Simulation summary

GGA-PBEsol run on rock-salt HfN in Fm-3m, (001) plane strained biaxially by -1.5%, remaining dimensions unchanged (remark: without LO-TO splitting) finished: top zone-centre optical mode = 557 cm-1
PET-OMat-S (machine-learned potential) run on monoclinic TeMoN3F3 in Cm (remark: without LO-TO splitting) finished: top zone-centre optical mode = 1586 cm-1